BiNbO4 (bismuth niobate) [Pnc2]
functional: HSE06
theoretical band gap: 4.06 eV
measured: BiNbO4 (phase not stated): band gap = 3.5 eV